When C replacing N (C$_{N}$) (site 1 of 2) in β-trigermanium tetranitride (sublattice concentration 1/16) is calculated with PBE+D3(BJ), the net spin moment of the cell is 1 μB and the largest spin moment on one atom is 0.246 μB.
We ran PBE on S replacing Br (S$_{Br}$) in NaLiClBr in R3m (-1.5% biaxial strain in the (0001) plane, 1/7 doping) and found that its net spin moment of the cell is 1 μB and its largest spin moment on one atom is 0.504 μB.
When a neutral missing Zn atom (V$_{Zn}$) in ordered Mg$_{0.5}$Zn$_{0.5}$O in R$\bar{3}$m (28-atom supercell) is calculated with PBEsol (remark: doubtful: the moment doesn't fit the electron count, so bands are partly filled on this k-mesh), the net spin moment of the cell is 1.713 μB and the largest spin moment on one atom is 0.117 μB.
We ran r2SCAN on a neutral missing In atom (V$_{In}$) in ordered Sc$_{0.5}$In$_{0.5}$N in P3m1 (36-atom supercell at -2% (0001) epitaxial strain) and found that its net spin moment of the cell is 3 μB and its largest spin moment on one atom is 0.600 μB.
When a neutral Sn vacancy (site 1 of 2) in PbSn3O8 in Cmmm (24-atom cell) is calculated with PBE+D3, the net spin moment of the cell is 4 μB and the largest spin moment on one atom is 0.592 μB.
When a neutral missing Mg atom (V$_{Mg}$) (site 3 of 4) in ordered Mg$_{0.875}$Zn$_{0.125}$O in Cmmm (64-atom supercell) is calculated with WC, the net spin moment of the cell is 1.984 μB and the largest spin moment on one atom is 0.230 μB.
We ran PBEsol on a neutral Sc-on-Ta antisite in ScTaO4 in Cmmm (24-atom cell) (remark: doubtful: the moment doesn't fit the electron count, so bands are partly filled on this k-mesh) and found that its net spin moment of the cell is 0.783 μB and its largest spin moment on one atom is 0.081 μB.
When N substituting for O (2-fold site) in MoO3-II in P21/m (16.7% N) is calculated with r2SCAN, the net spin moment of the cell is 1 μB and the largest spin moment on one atom is 0.669 μB.
When a neutral missing Si atom (V$_{Si}$) in beta-trisilicon tetranitride (42-atom supercell) is calculated with PBE (remark: doubtful: the moment doesn't fit the electron count, so bands are partly filled on this k-mesh), the net spin moment of the cell is 3.771 μB and the largest spin moment on one atom is 0.699 μB.
When neutral antisite Al on the Sb sublattice (Al$_{Sb}$) (site 2 of 2) in Ga$_2$Al$_2$AsPSb$_2$ in Pm (32-atom supercell) is calculated with PBEsol (remark: doubtful), the net spin moment of the cell is 0.261 μB and the largest spin moment on one atom is 0.060 μB.
When Al replacing Sn (Al$_{Sn}$) in SnMg$_2$SiN$_4$ in C2 (sublattice concentration 1/4) is calculated with PBEsol+D3(BJ), the net spin moment of the cell is 1 μB and the largest spin moment on one atom is 0.187 μB.
We ran PBE on a neutral O vacancy (next to 2 Ti) in BaTiO3 in Pm (30-atom cell) (remark: doubtful: the moment doesn't fit the electron count, so bands are partly filled on this k-mesh) and found that its net spin moment of the cell is 1.316 μB and its largest spin moment on one atom is 0.282 μB.